| Compound | Space group | Functional | Result |
|---|---|---|---|
| B2 Ba1 O6 Zr1 | R-3 | r2SCANh | computed smallest valence-to-conduction band separation at the same k-point 5.84 eV; calculated density 4.39 g/cm3 |
| Cs1 Li1 O4 S1 | F-43m | HSE06 | computed smallest valence-to-conduction band separation at the same k-point 7.07 eV |
| KCrTi2O6 | C2/m | r2SCAN+U | computed smallest valence-to-conduction band separation at the same k-point 1.66 eV |
| Au1 Br1 Te2 | Cmcm | HSE06 | computed smallest valence-to-conduction band separation at the same k-point 0.76 eV |
| Sr3Lu8CdO16 | Pm | HSE06 | computed smallest valence-to-conduction band separation at the same k-point 4.15 eV; calculated density 8.72 g/cm3; formation energy with respect to competing phases 31 meV/atom |
| As1 K1 S2 | P212121 | HSE06 | computed smallest valence-to-conduction band separation at the same k-point 2.69 eV |
| Cr4 Fe1 Ni1 S8 | P2/m | r2SCAN | computed smallest valence-to-conduction band separation at the same k-point 0.56 eV |
| Pa1 S3 Tl1 | Pm-3m | HSE06 | computed smallest valence-to-conduction band separation at the same k-point 2.19 eV |
| RaSnCl6 | R-3 | HSE06 | computed smallest valence-to-conduction band separation at the same k-point 4.06 eV |
| Cl6 Pt1 Tl2 | Fm-3m | HSE06 | computed smallest valence-to-conduction band separation at the same k-point 2.59 eV |
| ScSn2TaO6 | R3m | HSE06 | computed smallest valence-to-conduction band separation at the same k-point 3.60 eV |
| Co1 F6 K3 | P21/c | r2SCAN+U | computed smallest valence-to-conduction band separation at the same k-point 2.64 eV |
| Br2 Pd1 Rh1 Se2 | C2/m | HSE06 | computed smallest valence-to-conduction band separation at the same k-point 1.11 eV |
| Ac1 La1 Mo2 N6 | Pmc21 | r2SCAN+D4 | computed smallest valence-to-conduction band separation at the same k-point 0.67 eV |
| Hf2TiN4 | Fd-3m | HSE06 | computed smallest valence-to-conduction band separation at the same k-point 1.75 eV |
| Cs2SnF6 | Fm-3m | HSE06 | computed smallest valence-to-conduction band separation at the same k-point 8.16 eV |
| ZnSi4P4Br2 | Pm | HSE06 | computed smallest valence-to-conduction band separation at the same k-point 0.88 eV |
| Rb2NaCuCl6 | Fm-3m | HSE06 | computed smallest valence-to-conduction band separation at the same k-point 1.55 eV; calculated density 2.95 g/cm3 |
| LiOH | P1 | r2SCAN | computed smallest valence-to-conduction band separation at the same k-point 5.29 eV |
| Cu1 Rb2 S4 V1 | Fddd | HSE06 | computed smallest valence-to-conduction band separation at the same k-point 2.59 eV |
| Ba1 N4 Na2 Si2 | C2 | HSE06 | computed smallest valence-to-conduction band separation at the same k-point 3.21 eV; calculated density 3.55 g/cm3; formation energy with respect to competing phases 41 meV/atom |
| Tl3B3S10 | P-1 | r2SCAN | computed smallest valence-to-conduction band separation at the same k-point 2.23 eV |
| As5 Cl7 S6 | P1 | r2SCAN+D4 | computed smallest valence-to-conduction band separation at the same k-point 1.88 eV |
| F6 Ti1 Tl2 | P-3m1 | PBE0 | computed smallest valence-to-conduction band separation at the same k-point 6.52 eV; calculated density 6.12 g/cm3; formation energy with respect to competing phases -21 meV/atom |